Calculated properties

Q: What does HSE06 on r2SCAN geometries give for an O atom (bonded to 1 In and 2 Ga; 3.82 Å from the defect) at an O vacancy holding one H (charge -1; as H on metal; the missing O was bonded to 1 Ga and 2 Zn; nearest metals Zn at 1.8 Å, Zn at 2.5 Å, Ga at 2.7 Å, Zn at 3.4 Å and Ga at 3.8 Å) in low-density non-crystalline InGaZnO$_{4}$ (mass density 5.53 g/cm³) (remark: such values missed their lab check; a learned potential made the glass; metals trap two of the electrons, and in HSE06 such forms are almost never as stable as charge +1)?
A: The ¹⁷O QCC (C_Q) is 5.53 MHz.